| Formula | Symmetry | Functional | Remark | Ti₂Sn–Hf₂Sn mixing energy (P63/mmc endmembers as reference) [meV/atom] |
|---|---|---|---|---|
| HfTi3Sn2 | Amm2 | optB88-vdW | doubtful: it includes the strain energy of another functional's geometry | 55.6 |